Computed values

crystal & system & theory & remark & result \\
\hline
amorphous Zr2Al2O7 & interstitial Li, mean over sites & r2SCAN & the same calculation in HSE06 failed its lab check; a learned potential made the glass & (+/0) charge transition level above the VBM 3.68 eV \\
non-crystalline La40O60 (at.%) & O vacancy, mean over sites & HSE06 & this method failed its lab check; a learned potential made the glass & (-/2-) charge transition level above the VBM 4.51 eV; (-/2-) charge transition level below the CBM 0.24 eV; (+/-) charge transition level above the VBM 4.11 eV; (+/-) charge transition level below the CBM 0.64 eV; (0/2-) charge transition level above the VBM 4.33 eV; (0/2-) charge transition level below the CBM 0.42 eV \\
non-crystalline Si40N40O20 (at.%) & substitutional Ge on the Si site, mean over sites & HSE06 & this method failed its lab check in oxides; a learned potential made the glass; the carrier often lies away from the defect & (+/0) charge transition level above the VBM 0.45 eV; (+/0) charge transition level below the CBM 4.24 eV \\
a-O0.5714In0.1429Ga0.1429Zn0.1429 & Si-for-Zn substitution, site average & HSE06 & this method failed its lab check; a learned potential made the glass; often metastable; the carrier often lies away from the defect & (2+/0) charge transition level above the VBM 2.99 eV; (2+/0) charge transition level below the CBM -0.24 eV \\
non-crystalline Al42.86N14.29O42.86 (at.%) & substitutional C on the Al site, mean over sites & HSE06 & this method failed its lab check in oxides; a learned potential made the glass & (+/0) charge transition level above the VBM 3.68 eV; (+/0) charge transition level below the CBM 0.89 eV; (0/-) charge transition level above the VBM 2.46 eV; (0/-) charge transition level below the CBM 2.11 eV; (+/-) charge transition level above the VBM 3.07 eV; (+/-) charge transition level below the CBM 1.50 eV \\
amorphous Nb2O5 & Ag on Nb's site, mean over sites & HSE06 & this method failed its lab check; a learned potential made the glass & (2-/4-) charge transition level above the VBM 2.10 eV; (2-/4-) charge transition level below the CBM 2.22 eV; (0/3-) charge transition level above the VBM 1.94 eV; (0/3-) charge transition level below the CBM 2.37 eV; (-/4-) charge transition level above the VBM 2.13 eV; (-/4-) charge transition level below the CBM 2.19 eV \\
amorphous Si3N4 & S on Si's site, mean over sites & HSE06 & this method failed its lab check in oxides; a learned potential made the glass & (2+/0) charge transition level above the VBM 0.77 eV; (2+/0) charge transition level below the CBM 3.44 eV \\
non-crystalline La18.18Si18.18O63.64 (at.%) & substitutional Hf on the La site, mean over sites & r2SCAN & the same calculation in HSE06 failed its lab check; a learned potential made the glass & (+/0) charge transition level above the VBM 3.99 eV; (0/-) charge transition level above the VBM 3.56 eV; (+/-) charge transition level above the VBM 3.77 eV \\